1. α-AgGaO2 in R-3m: r2SCAN for the defects, against the other code's G0W0 band edges p-type doping limit above the G0W0 VBM -0.39 eV, depth of the n-type pinning level below the G₀W₀ quasiparticle CBM -0.18 eV